{"compound": "monoclinic Hg₅Ir₂", "space_group": "C2/m", "method": "HSE06", "bulk modulus B [GPa]": 90}
{"compound": "Ba4PtP", "space_group": "P2/m", "method": "MACE-MPA-0 (machine-learned potential)", "bulk modulus B [GPa]": 10}
{"compound": "Rb4ZnP2", "space_group": "R-3m", "method": "HSE06", "bulk modulus B [GPa]": 16}
{"compound": "tetragonal Au₃Y₂Ca", "space_group": "P4/mmm", "method": "PBEsol", "bulk modulus B [GPa]": 76}
{"compound": "orthorhombic VTaGe₂Si₂", "space_group": "Amm2", "method": "PBEsol", "bulk modulus B [GPa]": 169}
{"compound": "tetragonal PbSnHf₄As₆", "space_group": "I4̄2m", "method": "r2SCAN", "bulk modulus B [GPa]": 108}
{"compound": "rhombohedral InCdPTe", "space_group": "R3m", "method": "r2SCAN", "bulk modulus B [GPa]": 52}
{"compound": "Hg4SeTe3", "space_group": "Pmm2", "method": "PET-MAD-S 1.6+D3(BJ) (machine-learned potential)", "bulk modulus B [GPa]": 42}
{"compound": "hexagonal Ge₃C", "space_group": "P6̄m2", "method": "PBEsol", "bulk modulus B [GPa]": 88}
{"compound": "Zr2AuP", "space_group": "Amm2", "method": "PBEsol", "bulk modulus B [GPa]": 156}
{"compound": "hexagonal AlCuTi", "space_group": "P6₃/mmc", "method": "PBEsol", "bulk modulus B [GPa]": 132}
{"compound": "cubic PbPt₂Sc", "space_group": "Fm3̄m", "method": "HSE06", "bulk modulus B [GPa]": 133}
{"compound": "monoclinic ordered Sc₂Te₀.₅Se₂.₅", "space_group": "C2", "method": "PBEsol", "bulk modulus B [GPa]": 67}
{"compound": "tetragonal InAuNi₂", "space_group": "P4/mmm", "method": "HSE06", "bulk modulus B [GPa]": 157}
{"compound": "Hf2MoPd", "space_group": "Fm-3m", "method": "PET-OMat-S (machine-learned potential)", "bulk modulus B [GPa]": 158}
{"compound": "rhombohedral GaHf₂Si₃", "space_group": "R3̄m", "method": "PET-OMAD-S (machine-learned potential)", "bulk modulus B [GPa]": 127}